Simulation summary

At the N12 level, Cu4SnGeS6 (Cm) (remark: without LO-TO splitting) shows a highest Γ-point phonon frequency of 386 cm-1.
According to DD-r2SCANH, the indium gallium aluminum arsenide InGa2AlAs4 (Amm2) has a calculated lowest direct bandgap of 1.264 eV.
At the LC-ωPBE level, TlNO3 (R3m) (fixed KNO3 cell) shows a calculated lowest direct bandgap of 9.333 eV.
According to DFT-r2SCAN, Ba2SH2 (P-3m1) (external pressure of 1.5 GPa) has a calculated lowest direct bandgap of 2.705 eV.
According to DFT-HSE06, Nb5Mo (Cmmm) (-3.6% uniaxial strain along [010], other dimensions held) (remark: doubtful: differences from other cells or methods may come from unequal k-meshes, smearings or other settings) has a near-Fermi-level density of states (DOS, window half-width ≈ 0.2 eV) of 0.886 states/eV per atom, a total energy per atom referenced to zero strain of 18.40 meV per atom and a tension-positive uniaxial stress of -9.942 GPa.
At the DFT-PBEsol level, NaLi2F3 (Immm) (remark: doubtful) shows a harmonic mean of the directional hole effective masses of 2.327 mₑ.
At the DFT-r2SCAN level, the rubidium vanadium manganese fluoride Rb2VMnF6 (Fm-3m) shows an enthalpy of formation of -3.05 eV atom⁻¹.
According to DFT-PBEsol, the scandium gold oxide Sc2AuO2 (I4/mmm) has a near-Fermi-level density of states (DOS, window half-width ≈ 0.2 eV) of 0.164 states/eV per atom, a polycrystalline shear modulus in the Voigt-Reuss-Hill approximation of 48.14 GPa, an E_VRH of 126.5 GPa, an elastic stiffness constant C11 of 198.0 GPa, an elastic stiffness constant C12 of 110.8 GPa and an elastic stiffness constant C13 of 62.97 GPa.
According to DFT (LDA), TlPdF3 (Pm-3m) has a volume of 14.6 A^3/atom.
At the DFT-PBEsol level, the tantalum vanadium nitride Ta3V3N4 (P4mm) shows an incompressibility of 311 GPa.
At the PET-OMAD-S (machine-learned potential) level, the lithium barium nitride Li4BaN2 (I4_1/amd) shows an enthalpy of formation of -0.46 eV atom⁻¹.
According to DFT-PBEsol, NbMoCN (R3m) (fixed NbZrCN cell) (remark: without LO-TO splitting) has a highest Γ-point phonon frequency of 637 cm-1.